crystal; space group; case; method; remark; result
hydroxylated m-ZrO2(-111) slab carrying 4.5 bridging OH groups per square nanometre; -; reaction O-H* + Zr(NEt2)4 → O-Zr(NEt2)3* + HNEt2 (first ligand exchange), slab area 1.33 nm² per cell; RPBE//r²SCAN+rVV10; "r2SCAN+rVV10 missed its lab check on barriers; a barrierless path may exist"; "forward barrier from the adsorbed state 0.37 eV; TS energy relative to isolated reactants 1.56 eV; activation barrier for the reverse reaction, starting from the adsorbed products 0.37 eV"
IrO2; P42/mnm; In migration by the interstitial mechanism; RPBE on r²SCAN geometries; "not checked against measurements; a structure wasn't relaxed in its final electronic state"; dissolution energy of In at the rate-limiting saddle point (reference: bulk indium) 4.55 eV
Ta2N; No. 162; Rh diffusion via vacancies, substituting for Ta, as a complex with a vacant Ta site; PBEsol on r²SCAN geometries; "not checked against measurements; activation energies built on it missed their lab check"; "migration barrier within the (001) plane 3.37 eV; upper bound on the migration barrier for three-dimensional diffusion 3.87 eV; highest saddle-point energy for solute jumps, relative to the most stable solute–vacancy pair 1.83 eV"
the first transition state in the aqueous cleavage of the Ga-As bond of Ga(OH)2(H2O)-AsH2 (a cluster model of GaAs) by HF; -; "no further explicit waters, etchant at 1 mol/L, a path on which the metal first binds the new group; at this point: Ga-F forms, Ga-O breaks and H transfer"; ωB97M-V/SMD//B3LYP-D4; -; "Wiberg bond index (WBI) for the Ga-As bond to the departing group 0.98; IAO-derived charge of the gallium center 1.07 e; leaving-arsenic IAO charge -0.10 e; Wiberg bond index of the forming Ga–F bond 0.16"
Si0.5Ge0.5(001)-(2×1) at the Si in-plane lattice parameter (ε = −2.0%), otherwise clean; -; "reaction SiHCl2* → SiHCl* + Cl* (decomposition of an adsorbed fragment; the group's Cl moves to a surface Si atom that is three or more bonds from its site, and its Si atom bonds to a surface Si atom that is two bonds from its site) at the two atoms of one dimer (Si-SiHCl2 and Si-H), periodic surface cell, 2.36 nm²"; transition-state theory on HSE06-D3(BJ)//r²SCAN+rVV10; "r2SCAN+rVV10 missed its lab check on barriers; a state with two lone dangling bonds may have a lower, spin-polarized form; one random arrangement of the alloy"; "log10 of the rate constant in s⁻¹ at 400 °C 7.6; log10 of the rate constant in s⁻¹ at 600 °C 8.7; log10 of the rate constant in s⁻¹ at 800 °C 9.4; log10 of the rate constant in s⁻¹ at 1000 °C 9.8"
SiI2CH3* → SiICH3* + I* on Si-terminated ZrSi2(021) (c < a < b); -; -; RPBE//rev-vdW-DF2; not checked against measurements; reaction energy with each species adsorbed separately -0.90 eV
hydroxylated monoclinic HfO2(001), with 7.6 bridging OH per nm²; -; "band of the Hf-O stretch of O bonded to Hf and Mo (mixed with the antisymmetric Hf-O stretch of OH bonded to two Hf; one mode per cell) at the reacting site after the step O-H* + MoO2Cl2 → O-MoO2Cl* + HCl, 1.1 nm² cell"; r²SCAN+rVV10; "the product may have lower forms; less sure, as it couples to atoms that were held"; relative weight of the specified vibration in the band 30 %
a single Os adatom on bare TiN(111), ending in Ti; -; -; rev-vdW-DF2; "the same calculation in r2SCAN+rVV10 missed its lab check on metal adatoms; the program warned about an electronic state"; energy of adsorption from the free atom (negative for stable adsorption) -8.090 eV
a-HfO2 on a-In2O3; -; "In atom (bonded to 4 O at 2.04 to 2.12 Å and 1 F at 2.21 Å; bonded to the added F; 0.7 Å into the amorphous HfO2 from the interface) at an O vacancy with added F (charge +1; 2.3 Å into the amorphous HfO2 from the interface) in a stack"; r²SCAN ΔSCF on HSE06 geometries; "atoms' shifts narrowly missed their lab check; one small model of the interface"; In 3d binding energy shift with respect to the same atom without the defect 0.49 eV
AlP:C (F-43m, N_C = 3.8×10²⁰ cm⁻³, 1.56% of P sites); -; neutral dopants in a periodic supercell, undoped r2SCAN lattice parameters, without SOC; DFT (r2SCAN); not checked against measurements; number of free holes per dopant atom 1
diamond cubic Si; Fd-3m; Ge on Si's site next to interstitial Cu, charge 0, spin 1/2, about C2v symmetry, nucleus: Ge with 4 Si at 2.39 to 2.44 Å and 1 Cu at 2.79 Å, part of the defect, 2.79 Å from the atom with the most spin; PBEsol on HSE06 geometries; "probably depends on the cell's size; the isotropic part lacks core polarization"; "isotropic ⁷³Ge hyperfine constant -15.8 MHz; anisotropic ⁷³Ge hyperfine coupling constant b (A∥ = a + 2b) -0.01 MHz"
TaP; I41md; free-standing 0.57 nm thick (001) film, 4 atomic layers, unlike faces with the top one Ta-terminated, with 9 O atoms/nm² adsorbed in an ordered layer on the top face, 300 K, current along the more conductive in-plane <100> axis; PBEsol on rescaled r²SCAN geometries; not checked against measurements; "ballistic conductance divided by width (Gb/W) 4.22 G₀/nm; Sharvin conductance per unit cross section GSh/A 0.577 ×10¹⁵ S/m²; conductance per unit cross section relative to bulk in the ballistic limit 11.3; σ/σ_bulk in the constant relaxation time approximation with τ = τ_bulk 12.1"
gallium zinc oxide (amorphous, 1 Ga per 2 Zn); -; "O atom (bonded to 4 Zn; 2.88 Å from the defect) at an O vacancy with one H 3.9 Å away (charge -1; as H on metal; the missing O was bonded to 4 Zn; the metals nearest to the vacant site are Zn at 1.6 Å, Zn at 1.8 Å, Zn at 1.9 Å, Zn at 2.1 Å and Zn at 2.9 Å)"; HSE06 on r²SCAN geometries; "such values missed their lab check; a learned potential made the glass; it may ionize in a larger cell; metals trap two of the electrons, and in HSE06 such forms are almost never as stable as charge +1"; ¹⁷O C_Q 2.10 MHz
CH3OH* → CH3* + OH* step on chd-precovered Ru(0001) (1.9 chd nm⁻²); -; 1.59 nm² cell, chd: 1,3-cyclohexadiene; harmonic transition-state theory on RPBE//rev-vdW-DF2; "a structure isn't fully relaxed; the reactant is unbound in this method, so this means little"; "log10(kf/s⁻¹) at 200 °C -0.1; log10(kf/s⁻¹) at 300 °C 2.5; log10(kf/s⁻¹) at 400 °C 4.3"
O interstitial at the asymmetric Σ27 (1 -4 1)/(-11 -4 5) grain boundary in fcc Ir (35.4° misorientation); -; site 64 of 123, sorted from most to least stable with an ML potential, 1.06 solute atoms nm⁻²; DFT (r2SCAN); -; "minimum O-Ir distance 1.97 Å; Bader charge on the oxygen solute -0.93 e; volume of the Voronoi polyhedron around the O solute 11.0 Å³"
hexagonal La2O3; -; Ge_La center, net spin moment: 1 μB for charge -2, 0 μB for charge -3; DFT (r2SCAN); "one charge is never the lowest (negative U); it has rearranged away from the named sites; such barriers missed their lab check, and real ones can be far lower"; "classical electron-capture energy barrier from the crossing of the configuration-coordinate curves, initial charge -2 0.00 eV; Marcus barrier for electron capture in charge state -2 0.00 eV"
a-InGaZnO (In:Ga:Zn = 2:1:3); -; "Zn atom (bonded to 4 O; 3.77 Å from the defect) at interstitial H (charge -1; as H on metal; nearest metals In at 1.8 Å, Ga at 1.9 Å, Zn at 2.5 Å, Zn at 3.2 Å and In at 3.3 Å)"; LAK on r²SCAN geometries; "such values missed their lab check; a learned potential made the glass; usually not the lowest form at this charge; includes a lasting rearrangement of the glass"; ⁶⁷Zn quadrupole coupling constant (C_Q) 14.0 MHz
polar orthorhombic (Pca21) Hf0.5Zr0.5O2 with La on 12.5% of the cation sites and F on 6.25% of the anion sites; -; stress-free, one quasi-random Hf14Zr14La4O60F4 cell, single domain, axis 1 the long one and 3 along the polarization as counted from fluorite; DFT-LDA; not checked against measurements; "piezoelectric modulus e33 -1.39 C m⁻²; piezoelectric modulus e31 -1.07 C m⁻²; piezoelectric modulus e32 -1.04 C m⁻²; piezoelectric modulus e15 -0.07 C m⁻²; piezoelectric modulus e24 0.69 C m⁻²"
ZrO2:Al (12.5 cat%) in the monoclinic P21/c phase with compensating V_O on 3.12% of sites; -; coherent with the (001) plane of the polar phase at +2% biaxial strain, in its own most stable orientation, one SQS supercell (Zr28Al4O62); r²SCAN+rVV10; -; "average QTAIM atomic charge of Al 2.60 e; average QTAIM atomic charge of Zr 2.67 e; average QTAIM atomic charge of O -1.37 e"
reaction H2* → 2 H* on Co/Si-terminated CoSi(100) precovered with 8.5 Cl per nm²; -; cell cross-section 1.17 nm^2; optB88-vdW//rev-vdW-DF2; "the same calculation in rev-vdW-DF2 missed its lab check on clean surfaces' barriers; the surface itself rearranges"; "activation energy from the adsorbed reactant 0.34 eV; reverse activation barrier from the separately adsorbed products 0.21 eV; transition-state energy relative to that on the clean surface, both referenced to the gas phase 0.40 eV"
gas-phase dissociative electron attachment e⁻ + Hf(SiCl3)(NMe2)3 → Hf(SiCl3)(NMe2)2⁻ + NMe2; -; -; ωB97M-V//ωB97X-D3(BJ); "not checked against measurements; a ground state's spin is unsure"; 0 K thermochemical limit for the reaction 3.49 eV
amorphous GeSe2; -; reaction Ge-Se + H2 → Ge-H + H-Se of one molecule with one Ge-Se bond, at one 2.38 Å bond picked as typical, with the attacked Ge bonded to 4 Se, and the leaving Se to 2 Ge at an angle of 80° to the bond, at the transition state; r²SCAN+rVV10; "a learned potential made the glass; other bonds change too"; "q_Bader(attacked Ge) 0.98 e; partial charge (Bader) on the leaving Se -0.51 e; QTAIM charge of the molecule's attacking H atom -0.19 e; Bader charge on the transferred H atom 0.13 e"
polar orthorhombic (Pca21) HfO2 with Se on 1.56% of the anion sites; -; Pbcm-mediated uniform switching, O displaced through the metal planes, Hf32O63Se supercell, no external stress; DFT (r2SCAN); not checked against measurements; "ΔEsw (switching barrier) 154.0 meV per formula unit; ΔE(reversed − initial), same dopant site occupancy 0.1 meV per formula unit; switched charge density along c divided by two (Ps) 66.4 μC/cm2"
a shorted capacitor of wurtzite Zn0.67Mg0.33O (0001) between B-ended TiB2(0001) electrodes; -; 8 cation planes thick, ordered alloy with zigzag chains of the rarer cation, AlB2-type TiB2 strained to fit the film, abrupt single-domain model, planes counted from the interface that the polarization points away from; r²SCAN+rVV10; "not checked against measurements; the electrode is strained by up to 7.3%; an electrode reconstructed"; "layer-resolved out-of-plane cation–anion polar shift (cation layer 7) 0.66 Å; layer-resolved out-of-plane cation–anion polar shift (cation layer 8) 0.72 Å"